1. YIr₂Al₃ [#191]: PBEsol (remark: doubtful) basal-plane Drude plasma energy ħω_p 3.764 eV
2. LaScSe₂ [#160]: PBEsol (remark: doubtful) basal-plane Drude plasma energy ħω_p 2.681 eV, ħω_p,c 1.958 eV
3. TaW₄Mo [#164]: PBEsol (remark: doubtful) basal-plane Drude plasma energy ħω_p 7.291 eV
4. MgTi₂C [#166]: r2SCAN (remark: doubtful) basal-plane Drude plasma energy ħω_p 3.264 eV
5. Sc₃Ir₂Ga [#123]: r2SCAN (remark: doubtful: two programs disagree under PBEsol) basal-plane Drude plasma energy ħω_p 3.239 eV, resistivity–mean free path product in the basal plane 21.09 10⁻¹⁶ Ω m²
6. ZrZnCu [#187]: PBEsol (remark: doubtful) basal-plane Drude plasma energy ħω_p 3.042 eV
7. TiPtCuZn [#119]: r2SCAN (remark: doubtful) basal-plane Drude plasma energy ħω_p 4.071 eV
8. YAlGe [P-6m2]: r2SCAN+D3(BJ)-ATM (remark: doubtful) basal-plane Drude plasma energy ħω_p 2.258 eV, c-axis resistivity scaling figure of merit (ρ0λ) 49.83 10⁻¹⁶ Ω m²
9. HfRhPtIn [#119]: r2SCAN (remark: doubtful) basal-plane Drude plasma energy ħω_p 1.978 eV, resistivity–mean free path product in the basal plane 53.41 10⁻¹⁶ Ω m²
10. TiAuAg2 [I4/mmm]: PBEsol basal-plane Drude plasma energy ħω_p 3.883 eV, ħω_p,c 2.286 eV, ρ0λ averaged over transport directions 14.22 10⁻¹⁶ Ω m², resistivity–mean free path product in the basal plane 11.47 10⁻¹⁶ Ω m², c-axis resistivity scaling figure of merit (ρ0λ) 27.39 10⁻¹⁶ Ω m², isotropic Poisson ratio (VRH) 0.356
11. MgHf₂C [#166]: PBEsol (remark: doubtful) basal-plane Drude plasma energy ħω_p 3.791 eV
12. D1a WNi₄: PBEsol (remark: doubtful) basal-plane Drude plasma energy ħω_p 2.865 eV